We ran DFT (r2SCAN) on a Ga atom (bonded to 4 O; 2.98 Å from the defect) at interstitial H (charge -1; as H on metal; nearest metals In at 1.8 Å, In at 2.0 Å, Ga at 2.7 Å, Ga at 2.9 Å and Ga at 3.0 Å) in amorphous InGaO_x (In/Ga = 1/2) (remark: such values missed their lab check; a learned potential made the glass; usually not the lowest form at this charge) and found that its ⁷¹Ga QCC (C_Q) is 9.7 MHz and its η (EFG) is 0.36.